Ta8Pd (I4/mmm), (100) slab, 19.3 Å thick film by DFT-HSE06 (remark: doubtful: it includes the strain energy of another functional's geometry) => surface energy σ 3.36 J/m2
SrPdSb (I41md), (100) slab, 6.7 Å thick film by DFT (LDA) (remark: doubtful: it includes the strain energy of another functional's geometry) => surface energy σ 1.02 J/m2
Al3AsSb2 (I-4m2), (100) slab, 8.5 Å thick film by r2SCAN+rVV10 => surface energy σ 0.79 J/m2
Ti5Rh4Pt (P4/mmm), (110) surface, 6.1 Å film by HSEsol (remark: doubtful: it includes the strain energy of another functional's geometry) => surface energy σ 2.24 J/m2
Mg2Y (I41/amd), (001) slab, 20.6 Å thick film by DFT-HSE06 (remark: doubtful: it includes the strain energy of another functional's geometry) => surface energy σ 0.89 J/m2
Ga3Al2P2Sb3 (Cm), (010) slab, 8.3 Å thick film by PBEsol+D3(BJ) (remark: doubtful: it includes the strain energy of another functional's geometry) => surface energy σ 0.93 J/m2
NaLi2Sb (Fm-3m), (110) slab, 7.2 Å thick film by PET-MAD-S 1.6 (machine-learned potential) => surface energy σ 0.60 J/m2
SrAu2P (I-4m2), (100) slab, 6.5 Å thick film by SevenNet-0 (machine-learned potential) => surface energy σ 0.55 J/m2